Calculated properties

According to r2SCAN+rVV10, Tl3AgZr2Se6 [C2/m, No. 12] has a mean Tl Bader volume of 28.7 Å^3, a mean Ag Bader volume of 19.8 Å^3, a mean Zr Bader volume of 13.7 Å^3 and a mean Se Bader volume of 29.8 Å^3.

At the r²SCAN level, IrPt5Zn6 [P2/m, No. 10] shows a mean Ir Bader volume of 18.1 Å^3, a mean Pt Bader volume of 18.1 Å^3 and a mean Zn Bader volume of 10.0 Å^3.

At the r²SCAN level, Cu5ZnP [P4/mmm, No. 123] shows a mean Cu Bader volume of 12.1 Å^3, a mean Zn Bader volume of 12.3 Å^3 and a mean P Bader volume of 15.1 Å^3.

At the r²SCAN level, V5Ge3B [P63/mcm, No. 193] shows a mean V Bader volume of 10.1 Å^3, a mean Ge Bader volume of 17.7 Å^3 and a mean B Bader volume of 10.7 Å^3.

According to r²SCAN, NiIr4Ga5 [P4/mmm] has a mean Ni Bader volume of 12.0 Å^3, a mean Ir Bader volume of 18.0 Å^3 and a mean Ga Bader volume of 10.2 Å^3.

According to r2SCAN+rVV10, PdVTe2 [Pmna, No. 53] has a mean Pd Bader volume of 18.1 Å^3, a mean V Bader volume of 12.0 Å^3 and a mean Te Bader volume of 32.1 Å^3.

At the r2SCAN+U level, Li2FeSiO4 [Pnma] shows a mean Li Bader volume of 3.0 Å^3, a mean Fe Bader volume of 11.8 Å^3, a mean Si Bader volume of 2.8 Å^3 and a mean O Bader volume of 15.8 Å^3.

At the r²SCAN level, MgTi2O5 [Cmc21, No. 36] shows a mean Mg Bader volume of 4.6 Å^3, a mean Ti Bader volume of 7.1 Å^3 and a mean O Bader volume of 14.4 Å^3.

At the r²SCAN level, Nb2RhZn [Pmmm, No. 47] shows a mean Nb Bader volume of 14.8 Å^3, a mean Rh Bader volume of 18.4 Å^3 and a mean Zn Bader volume of 14.6 Å^3.

According to r²SCAN, Ca2RhPt3As4 [P-4m2] has a mean Ca Bader volume of 13.7 Å^3, a mean Rh Bader volume of 19.5 Å^3, a mean Pt Bader volume of 22.9 Å^3 and a mean As Bader volume of 18.3 Å^3.

At the r²SCAN level, ScCo3Si7 [R-3c, No. 167] shows a mean Sc Bader volume of 10.2 Å^3, a mean Co Bader volume of 13.2 Å^3 and a mean Si Bader volume of 12.9 Å^3.

At the r²SCAN level, CuCr2S4 [Fd-3m, No. 227] shows a mean Cu Bader volume of 13.3 Å^3, a mean Cr Bader volume of 9.4 Å^3 and a mean S Bader volume of 21.7 Å^3.